Computed values

According to r2SCAN on PBEsol geometries, random substitution of silicon by cobalt in Co2Si in Pnma, No. 62 (3.1 per 100 lattice sites, or 9% of the Si sites, begun with parallel moments) (remark: any ferromagnetism of this host is weak, and may not be real; this functional tends to overestimate metals' moments) has a mean absolute value of the on-site magnetic moments m_i of 0.70 μB and a maximum absolute atomic magnetic moment of 2.04 μB. According to LDA on PBEsol geometries, randomly distributed Ni vacancies in Ni3Al in Pm-3m, No. 221 (5.8 per 100 lattice sites, or 8% of the Ni sites, begun with parallel moments) (remark: any ferromagnetism of this host is weak, and may not be real) has a mean absolute value of the on-site magnetic moments m_i of 0.04 μB and a maximum absolute atomic magnetic moment of 0.10 μB.